Computed values

DFT-r2SCAN run on dysprosium erbium lead boride Dy3Er3Pb2B2 in Pmmm finished: E_form = -0.56 eV atom⁻¹
r2SCAN+rVV10 run on In6ZnHg2P5S4 in I-4m2 finished: E_form = -0.38 eV atom⁻¹
DFT-HSE06 run on zinc tin oxide ZnSnO2 in Pca2_1 finished: E_form = -1.37 eV atom⁻¹
DFT-PBEsol run on AuCdZn2 intermetallic in Cmcm finished: E_form = -0.12 eV atom⁻¹
DFT-r2SCAN run on V2SiO5 in P-1 finished: E_form = -2.77 eV atom⁻¹
DFT-r2SCAN run on Co5TiHf4MgSb5Te in P3m1 finished: E_form = -0.64 eV atom⁻¹
DFT-r2SCAN run on vanadium manganese germanide V2Mn3Ge3 in P6_3/mcm finished: E_form = -0.30 eV atom⁻¹
DFT-r2SCAN run on strontium molybdenum oxide SrMo5O8 in P2_1/c finished: E_form = -2.17 eV atom⁻¹
DFT-HSE06 run on mercury tungsten oxide HgW6O18 in P6 finished: E_form = -2.01 eV atom⁻¹
DFT-r2SCAN run on hexagonal Mn3Ge in P6_3/mmc finished: E_form = -0.12 eV atom⁻¹
DFT-r2SCAN run on GaZn2AsS2 in Cmc2_1 finished: E_form = -0.75 eV atom⁻¹
DFT-r2SCAN run on barium lanthanum titanium oxide Ba9La2Ti12O36 in Cm finished: E_form = -3.43 eV atom⁻¹
r2SCAN+rVV10 run on copper cadmium gallium telluride CuCd2GaTe4 in I-4 finished: E_form = -0.41 eV atom⁻¹
DFT-r2SCAN run on Rh2O3(II)-type Al2O3 finished: E_form = -3.21 eV atom⁻¹; vs measured: Al2O3 (phase not stated): formation enthalpy -1676 kJ/mol (298.15 K)
DFT-r2SCAN run on Ca3Bi2O6 in P21/c finished: E_form = -2.24 eV atom⁻¹
DFT-r2SCAN run on Ga3Ni8TiMg3Ge in Pm-3m finished: E_form = -0.36 eV atom⁻¹